clean (111) face of CoSi₂ exposing a Si-Co-Si triple layer, reaction C5H14NSi* → CH3* + C4H11NSi* at a full inhibitor layer of (dimethylamino)trimethylsilane (bound by SiMe3(NMe2) → SiC5H14N* + H*; 2.7 per nm²), in-plane cell area 1.10 nm² | transition-state theory on r2SCAN+rVV10 (remark: this method missed its lab check on layers' densities and losses; the products may lie far above their lowest places; with estimated vibrations) | log10 of the rate constant of the reverse reaction in s⁻¹ at 250 °C -9.0
non-crystalline SiO₂ with 4.1 surface OH groups per square nanometer, reaction C2F3O2* + H2O → CF3COOH + OH* at a full inhibitor layer of CF3COOH (bound by CF3COOH + OH* → C2O2F3* + H2O; 3.4 per nm²), at a gas pressure of 10 Pa, in a 1.45 nm² simulation cell | transition-state theory on r2SCAN+rVV10 (remark: this method missed its lab check on layers' densities and losses; an unconfirmed saddle; one patch of a glass that a learned potential made; the slab has a lower form; with estimated vibrations) | activation energy for reaction out of the adsorbed state from the Arrhenius equation at 250 °C 0.81 eV | base-10 logarithm of the Arrhenius A factor for reaction from the adsorbed precursor state in s⁻¹ at 250 °C 14.7 | log10 of the rate constant from the adsorbed state in s⁻¹ at 250 °C 6.9 | log10 of the rate constant of the reverse reaction in s⁻¹ at 250 °C 8.6 | decadic logarithm of the reaction probability per incident molecule at 250 °C -4.1
clean TiN(100) surface, reaction Ru(tmm)(CO)3 → Ru(tmm)(CO)2* + CO* (Ru(tmm)(CO)3 = tricarbonyl(trimethylenemethane)ruthenium) at a full inhibitor layer of p-toluidine (bound by toluidine → C7H8N* + ½ H2; 5.6 per nm²), less one molecule per cell,, at a gas pressure of 10 Pa, in a 1.78 nm² simulation cell | transition-state theory on optB88-vdW//r2SCAN+rVV10 (remark: not checked against measurements; from a constrained structure, not a true saddle; its electronic state is in doubt; the final products' energy is unknown; with estimated vibrations) | log10 of the net rate per site in s⁻¹ at 150 °C, ignoring competing reactions -54.8 | log10 of the net rate per site in s⁻¹ at 250 °C, ignoring competing reactions -44.8 | log10 of the net rate per site in s⁻¹ at 350 °C, ignoring competing reactions -38.0
hydroxylated monoclinic HfO2(-111), with 2.3 terminal OH and 2.3 bridging OH per nm², reaction Hf(NMe2)4 → Hf(NMe2)3* + NMe2* (Hf(NMe2)4 = tetrakis(dimethylamido)hafnium) at a full inhibitor layer of aniline (bound by aniline + OH* → C6H6N* + H2O; 4.6 per nm²), less one molecule per cell,, 1.31 nm² cell, gas at 10 Pa | transition-state theory on HSE06-D3(BJ)//r2SCAN+rVV10 (remark: not checked against measurements; from a constrained structure, not a true saddle; the final products' energy is unknown; with estimated vibrations) | log10 of the net rate per site in s⁻¹ at 150 °C, ignoring competing reactions -50.3 | log10 of the net rate per site in s⁻¹ at 250 °C, ignoring competing reactions -42.3 | log10 of the net rate per site in s⁻¹ at 350 °C, ignoring competing reactions -36.9